crystal; space group; theory; heat of formation [eV atom⁻¹]
SrPbAsI; Pmm2; PET-OMat-S+D3(BJ) (machine-learned potential); -0.70